Ag2ZnSiSe4 (I-4), Al on Si's site; r2SCAN with HSE06 band edges; acceptor ionization energy (0/-) 0.19 eV; trap depth Ec − Et (0/-) 1.78 eV
rutile SnO2 (P42/mnm), Ga on Sn's site; DFT-HSE06 (remark: further charges may be stable); trap level Et − Ev (+/0) 0.44 eV; donor ionization energy (+/0) 2.40 eV; acceptor ionization energy (0/-) 0.70 eV; trap depth Ec − Et (0/-) 2.14 eV
m-hafnium(IV) oxide, W_Hf-Vac_Hf; PBE0 (remark: W_Hf–v_Hf(-4) may not be converged; W_Hf–v_Hf can rearrange into a lower defect); trap level Et − Ev (3-/4-) 5.03 eV
InAl3As4 (P-43m), interstitial Al; DFT-HSE06 (remark: further charges may be stable); trap level Et − Ev (3+/2+) 0.96 eV; trap depth Ec − Et (3+/2+) 1.22 eV; trap level Et − Ev (2+/+) 1.04 eV; trap depth Ec − Et (2+/+) 1.14 eV; trap level Et − Ev (+/0) 2.09 eV; donor ionization energy (+/0) 0.09 eV
monoclinic ordered CdSnSb₀.₅P₁.₅ (No. 5), Vac_Cd center; DFT-HSE06 (remark: further charges may be stable); trap level Et − Ev (0/2-) 0.58 eV; trap depth Ec − Et (0/2-) 0.22 eV
tetragonal hafnium(IV) silicate (No. 141), Vac_Si-Hᵢ; DFT-r2SCAN (remark: the host may rearrange around v_Si–H_i(0)); trap level Et − Ev (0/3-) 1.77 eV
Sc2Se3 (Fddd), As on Se's site, site 32h at 0.12 0.37 0.21; r2SCAN with HSE06 band edges (remark: further charges may be stable); acceptor ionization energy (0/-) 0.37 eV; trap depth Ec − Et (0/-) 1.08 eV
GeSiS4 (I-4), P on Si's site; r2SCAN with HSE06 band edges (remark: further charges may be stable); trap level Et − Ev (+/-) 2.63 eV; trap depth Ec − Et (+/-) 0.95 eV
GaAlP2 (I-42d), P vacancy; r2SCAN with HSE06 band edges (remark: further charges may be stable); trap level Et − Ev (3+/+) 0.27 eV; trap depth Ec − Et (3+/+) 2.01 eV; trap level Et − Ev (+/-) 1.45 eV; trap depth Ec − Et (+/-) 0.83 eV
wurtzite gallium mononitride, As_N-Nᵢ; DFT-r2SCAN (remark: As_N–N_i(-1) is lower with its parts further apart); acceptor ionization energy (0/-) 2.23 eV
monoclinic BiIn₃Te₆ (No. 11), Inᵢ center; r2SCAN+rVV10 with HSE06 band edges; trap level Et − Ev (+/0) 0.24 eV; donor ionization energy (+/0) 0.00 eV
tetragonal Hf₂RuPdBi₂ (No. 122), Vac_Ru center; DFT-HSE06; trap level Et − Ev (2+/+) 0.54 eV; trap depth Ec − Et (2+/+) 0.01 eV; trap level Et − Ev (+/0) 0.55 eV; donor ionization energy (+/0) 0.00 eV